DFT results

An In atom (bonded to 5 O; 3.65 Å from the defect) at an O vacancy (charge 0; the missing O was bonded to 1 Ga and 2 Zn; nearest metals Zn at 1.5 Å, Ga at 1.7 Å, Zn at 1.9 Å, Zn at 3.2 Å and Zn at 3.5 Å) in amorphous InGaZnO4 (cooled at 3 K/ps) was studied in DFT-r2SCAN (remark: not checked against measurements; a learned potential made the glass; with the core hole its sign may differ), where its In 1s binding energy shift without final-state effects, relative to the In average in the defect-free film equals -0.05 eV and its initial-state contribution to the In 1s binding energy shift, referenced to the same atom with no defect present equals 0.00 eV.